First-principles data

rhombohedral NaPF6 (sodium hexafluorophosphate) (R-3)
functional: DFT-PBE
density ρ: 2.38 g/cc
formation energy ΔE_cp relative to the most competing phases: -110 meV atom⁻¹
cohesion energy: 4.16 eV/atom
measured: NaPF6 (Fm-3m): density = 2.369 g/cm³ (298 K)

CrFe5C2 (P21/m)
functional: DFT-PBE
formation energy: 0.0 eV/atom

Ni2TeO6 (P312), transition: Néel
functional: PBE force theorem
Curie–Weiss temperature from the magnetic force theorem: -149 K

tetragonal MoSiO5 (P4/nmm)
functional: DFT (r2SCAN)
density ρ: 3.94 g/cc
formation energy ΔE_cp relative to the most competing phases: 107 meV atom⁻¹
cohesion energy: 5.87 eV/atom